{"compound": "AgAuPdY", "space_group": "F-43m", "method": "DFT (r2SCAN)", "DOS at EF [per eV per atom]": 0.37}
{"compound": "Fr2NaCu2Cl6", "space_group": "C2/m", "method": "r2SCAN+rVV10", "density of states at the Fermi energy including spin-orbit interaction [per eV per atom]": 0.59}